{"formula": "monoclinic Pb₇SSe₃Te₃", "sg": "#8", "case": "sheared by +4.5% between the [100] and [010] axes", "xc": "PET-OMAD-S (machine-learned potential)", "remark": "doubtful: the cells may differ in a second way, such as a distortion that only some of them made, so their differences needn't come from the stated change", "strain energy per atom [meV atom⁻¹]": 0.628, "shearing stress (τ) [GPa]": 0.381}
{"formula": "trigonal ZnCdSSe", "sg": "#156", "case": "+2.4% (0001) biaxial strain", "xc": "PBE+D4", "strain energy per atom [meV atom⁻¹]": 8.587, "average of the two in-plane principal stresses (tension taken as positive) [GPa]": 2.349}
{"formula": "Ti3V2CN4", "sg": "R-3m", "case": "-1.2% uniaxial strain along [11-20]", "xc": "MACE-MPA-0 (machine-learned potential)", "strain energy per atom [meV atom⁻¹]": 1.226, "σ_uniaxial (tensile > 0) [GPa]": -3.527}
{"formula": "tetragonal Sn₂ZrBa₃O₉", "sg": "#123", "case": "uniaxial strain ∥ [001]: +1%, transverse dimensions constant", "xc": "rigid-ion Morse (force field)", "strain energy per atom [meV atom⁻¹]": 1.267, "σ_uniaxial (tensile > 0) [GPa]": 2.801}
{"formula": "ε-tungsten hemicarbide", "case": "-1.2% (101̄0) biaxial strain", "xc": "PET-OMat-S (machine-learned potential)", "strain energy per atom [meV atom⁻¹]": 5.991, "average of the two in-plane principal stresses (tension taken as positive) [GPa]": -6.518}
{"formula": "trigonal GaIn₂Te₂Se", "sg": "#156", "case": "-4.5% (0001) biaxial strain", "xc": "DFT (PBEsol)", "remark": "doubtful", "strain energy per atom [meV atom⁻¹]": 21.66}
{"formula": "trigonal PbSi₅C₆", "sg": "#156", "case": "+1.6% equibiaxial strain in (101̄0), other strain components zero", "xc": "PET-MAD-S 1.6 (machine-learned potential)", "strain energy per atom [meV atom⁻¹]": 8.821, "average of the two in-plane principal stresses (tension taken as positive) [GPa]": 7.178}
{"formula": "hexagonal Mn₂SeTe", "sg": "#187", "case": "+2.4% (0001) biaxial strain", "xc": "PET-OMat-S (machine-learned potential)", "strain energy per atom [meV atom⁻¹]": 4.261, "average of the two in-plane principal stresses (tension taken as positive) [GPa]": 1.220}
{"formula": "monoclinic Cd₄SSeTe₂", "sg": "#6", "case": "-1.5% (001) biaxial strain", "xc": "PET-OMat-S (machine-learned potential)", "strain energy per atom [meV atom⁻¹]": 2.737, "average of the two in-plane principal stresses (tension taken as positive) [GPa]": -0.914}
{"formula": "2H-SnS2", "sg": "P-3m1", "case": "+5.4% shear strain between [1-100] and [0001]", "xc": "vdW-DF-cx", "strain energy per atom [meV atom⁻¹]": 2.649, "shearing stress (τ) [GPa]": 0.637}
{"formula": "cubic Si₇C", "sg": "#215", "case": "-3% (001) biaxial strain", "xc": "Tersoff (force field)", "strain energy per atom [meV atom⁻¹]": 17.93, "average of the two in-plane principal stresses (tension taken as positive) [GPa]": -5.750}
{"formula": "orthorhombic potassium metaantimonate", "sg": "#62", "case": "+2.4% (100) biaxial strain", "xc": "DFT (PBEsol)", "strain energy per atom [meV atom⁻¹]": 13.21, "average of the two in-plane principal stresses (tension taken as positive) [GPa]": 6.889}
{"formula": "tetragonal Ti₂CaBaO₆", "sg": "#123", "case": "under uniaxial strain of +1.5% in the [100] direction", "xc": "DFT (PBEsol)", "strain energy per atom [meV atom⁻¹]": 2.037, "σ_uniaxial (tensile > 0) [GPa]": 3.763}
{"formula": "orthorhombic Ni₉Fe₂Mn", "sg": "#65", "case": "+3% equibiaxial strain in (100), other strain components zero", "xc": "PET-OMat-S (machine-learned potential)", "strain energy per atom [meV atom⁻¹]": 25.52, "average of the two in-plane principal stresses (tension taken as positive) [GPa]": 11.43}
{"formula": "cubic CoMn", "sg": "#221", "case": "+3% equibiaxial strain in (111), other strain components zero", "xc": "MEAM (force field)", "strain energy per atom [meV atom⁻¹]": 24.26, "average of the two in-plane principal stresses (tension taken as positive) [GPa]": 10.56}
{"formula": "InAlP2", "sg": "P-4m2", "case": "+0.8% uniaxial strain along [001]", "xc": "PET-OMat-S+D3(BJ) (machine-learned potential)", "strain energy per atom [meV atom⁻¹]": 0.291, "σ_uniaxial (tensile > 0) [GPa]": 0.517}